* ordered Hg₀.₁₂₅Zn₀.₈₇₅S₀.₇₅Te₀.₂₅ in P3m1, +3% biaxial strain in the (0001) plane: PET-OMat-S+D3(BJ) (machine-learned potential) mean lattice thermal conductivity at 300 K 2.922 W/(m K), lattice thermal conductivity across the c axis at 300 K 3.572 W/(m K), lattice thermal conductivity along the c axis at 300 K 1.620 W/(m K), mean lattice thermal conductivity at 300 K with a single isotope of each element 2.976 W/(m K)
* BeZnS₂ in P4̄m2: r2SCAN meta-GGA (remark: doubtful: two programs disagree under PBEsol) mean lattice thermal conductivity at 300 K 27.37 W/(m K), mean lattice thermal conductivity at 300 K with a single isotope of each element 29.92 W/(m K)